Calculated properties

crystal & space group & method & L* value & CIELAB a* & CIELAB b* (+ yellow, − blue) & chroma C* \\
\hline
Pd4CuAl & C2/m & r²SCAN & 82 & 0.00 & 7 & 7 \\
La$_4$InTe$_2$Se & P2/m & r2SCAN+rVV10 & 63 & 1 & 13 & 13 \\
Fe4CoGa & P4/mmm & r²SCAN & 79 & -1 & 3 & 3 \\
ThCoGa4 & Cmcm & r²SCAN & 81 & -1 & 2 & 2 \\
Cu$_2$Au$_4$AlSb & R$\bar{3}$m & r²SCAN & 87 & 1 & 7 & 7 \\
Ni2CuZn3 & P4/mmm & r²SCAN & 81 & 1 & 17 & 17 \\
LaPd$_8$Pt$_4$ & I4/mmm & r²SCAN & 81 & 2 & 1 & 3 \\
URu3B2 & P6/mmm & r²SCAN & 79 & 0.00 & 0.00 & 1 \\
YCBr & C2/m & r2SCAN+rVV10 & 63 & 4 & 14 & 15 \\
Ti5MoGa2 & P-4m2 & r²SCAN & 81 & 1 & 4 & 4 \\
Y$_3$ZnGa$_{12}$ & P4/mmm & r²SCAN & 90 & 0.00 & 0.00 & 0.00 \\
ZrNbB4 & P6/mmm & r²SCAN & 77 & 5 & 8 & 9 \\